Calculated properties

[DFT (PBEsol)] Si at the Σ5 (310)[001] symmetric tilt grain boundary in fcc Ir, 1.07 solute atoms per nm² (remark: the same calculation in r2SCAN missed its lab check): segregation energy at the most stable site, relative to the most stable site in bulk Ir (negative = bound) = -0.86 eV